Computed values

| Formula | Space group | Functional | Net moment [μB per atom] |
|---|---|---|---|
| Ir2LaLiH6 | No. 225 | r²SCAN | 0.0 |